Computed values

L21 InPt2Sc by r²SCAN -> width of the hyperbolic range of photon energy 0.00 eV, chroma C* 30, lightness L* 75, redness a* 18, yellowness b* 24, least plasma energy over polarisations 6.45 eV